{"compound": "La2Cu2AsO2Se", "space_group": "P4mm", "method": "r2SCAN", "Re(ε) at 633 nm": 6.2, "imaginary part of the dielectric function at 633 nm": 0.94}
{"compound": "Fe4Co8AlSi3", "space_group": "R-3m", "method": "r2SCAN", "magnetic moment per atom [μB/atom]": 1.44}
{"compound": "Sr3NiFe2O9", "space_group": "P-3m1", "method": "r2SCAN+U", "imaginary part of the interband dielectric function at 0.5 eV": 34, "imaginary part of the interband dielectric function at 0.75 eV": 13, "imaginary part of the interband dielectric function at 1 eV": 8.2, "imaginary part of the interband dielectric function at 1.25 eV": 8.0, "imaginary part of the interband dielectric function at 1.5 eV": 6.3, "imaginary part of the interband dielectric function at 2 eV": 4.1}
{"compound": "SrAuZn", "space_group": "Pnma", "method": "r2SCAN", "N(EF) with SOC [per eV per atom]": 0.56}
{"compound": "Ba2Ca2Sb2Se", "space_group": "I4/mmm", "method": "r2SCAN + SOC", "valence-band spin splitting Δv [meV]": 0.00, "valence-band linear Rashba/Dresselhaus spin-splitting coefficient [eV Å]": 0.00, "spin splitting of the conduction band [meV]": 0.00, "spin-splitting parameter α of the conduction band [eV Å]": 0.00}
{"compound": "HfNiGa2", "space_group": "I4mm", "method": "r2SCAN", "σ_abs/V for a small spherical nanoparticle in water at λ = 400–700 nm [μm²/μm³]": 10, "σ_abs/V for a small spherical nanoparticle in water at λ = 700–1350 nm [μm²/μm³]": 4.1}
{"compound": "SrZnAsO", "space_group": "P-3m1", "method": "r2SCAN", "zinc 3d occupation number per atom": 10, "occupied Zn 3d band center relative to the valence band maximum [eV]": -7.47, "arsenic 4s occupation number per atom": 1.7, "occupied As 4s band center relative to the valence band maximum [eV]": -11.49, "arsenic 4p occupation number per atom": 4.2, "occupied As 4p band center relative to the valence band maximum [eV]": -3.30}
{"compound": "CsAgV2Cl8", "space_group": "P-3", "method": "r2SCAN+U+rVV10", "chlorine 3p occupation number per atom": 5.5, "occupied Cl 3p band center relative to the valence band maximum [eV]": -3.07}
{"compound": "NiRuSe4", "space_group": "P2_1/c", "method": "r2SCAN", "theoretical bandgap energy [eV]": 0.05}
{"compound": "LiTl2PbBr5", "space_group": "Cmc2_1", "method": "r2SCAN+rVV10", "bromine 4p occupation number per atom": 5.4, "occupied Br 4p band center relative to the valence band maximum [eV]": -1.86}
{"compound": "AgNiCo4S8", "space_group": "F-43m", "method": "r2SCAN", "average partial charge on silver by Bader partitioning [e]": 0.46, "average partial charge on nickel by Bader partitioning [e]": 0.68, "average partial charge on cobalt by Bader partitioning [e]": 0.79, "average partial charge on sulfur by Bader partitioning [e]": -0.54}
{"compound": "Zr6Pd7Al16", "space_group": "Fm-3m", "method": "r2SCAN", "volume per atom [Å3/atom]": 16.3}
{"compound": "CsOsF8", "space_group": "P4/nmm", "method": "HSE06", "maximum absolute site-projected moment within Os spheres [μ_B]": 0.51}
{"compound": "Al2Si2O5(OH)4", "space_group": "Cc", "method": "r2SCAN+rVV10", "average Bader volume of Al [Å^3]": 3.2, "average Bader volume of H [Å^3]": 2.4, "average Bader volume of Si [Å^3]": 2.7, "average Bader volume of O [Å^3]": 15.5}
{"compound": "La6SnGe", "space_group": "P4/mmm", "method": "r2SCAN", "ωp [eV]": 4.10, "RMS Fermi velocity [×10⁵ m/s]": 3.81, "product of resistivity and mean free path [×10⁻¹⁶ Ω m²]": 11.8, "smallest intraband plasma frequency [eV]": 4.03, "highest plasma frequency ωp in any direction [eV]": 4.13, "figure of merit ρλ along the optimal transport axis [×10⁻¹⁶ Ω m²]": 11.5}
{"compound": "TaSiP", "space_group": "P4/nmm", "method": "r2SCAN", "heat of formation [eV atom⁻¹]": -0.66}